ZrRhAl₂ (Cmcm) was studied in DFT-r2SCAN, where its calculated bandgap equals 0.0 eV.
Cs₂Ni(CN)₄ (I4/mcm) was studied in DFT-HSE06, where its calculated bandgap equals 3.0 eV.
Within DD-RSH-CAM with spin-orbit coupling, BaWS₄ (Pnma) is found to have a calculated bandgap of 2.9 eV.
Ta2Mo16H3Te24 (P-1) was studied in DFT-r2SCAN, where its calculated bandgap equals 0.0 eV.
Within DFT-r2SCAN, MgCdBe₂S₄ (Pc) is found to have a calculated bandgap of 3.6 eV.
Within DFT-r2SCAN, V₅Si₁₂ (C2) is found to have a calculated bandgap of 0.0 eV.
Within an optimally tuned hybrid with spin-orbit coupling, Ba3BeO4 (R-3c) is found to have a calculated bandgap of 5.0 eV.
Ba₁₅AgW₇ReO₄₀ (Cm) was studied in DFT-HSE06, where its calculated bandgap equals 3.3 eV.